DFT results

Pt2B (P63/mmc), +2.25% biaxial strain in the (0001) plane, other dimensions held by DFT-HSE06 → average DOS within approximately ±0.2 eV of the Fermi level 0.457 states/eV per atom, E_strain 17.85 meV atom⁻¹, average in-plane stress (σxx + σyy)/2 (tensile > 0) 9.632 GPa
AgHg2AlS4 (I-42m, no. 121) by DFT-HSE06 → calculated VBM–CBM gap 1.60 eV